Compound & Symmetry & Case & Theory & Remark & Result \\
\hline
Al1 As6 B3 In2 & Cm & - & PET-MAD-S 1.6 (machine-learned potential) & - & Hill-averaged shear modulus GH 51.07 GPa; VRH Young's modulus 126.9 GPa; highest Γ-point phonon frequency of the simulation cell 637.3 cm-1 \\
InGa2AlO6 & R3 & Pb substituting for In, 1 in 4 & PW91 & - & total spin moment ms of the cell 0.926 μ_B; largest atomic spin magnetic moment 0.209 μ_B \\
hafnium titanate & - & (100)-oriented slab, about 12 Å thick (on the ordered crystal's own axes), with Te for the outermost O & HSEsol & - & computed band-gap energy 1.24 eV \\
Ca1 Se3 Te1 Y2 & Pm & - & revPBE & doubtful: it includes the strain energy of another functional's geometry & enthalpy of formation -1.77 eV/atom \\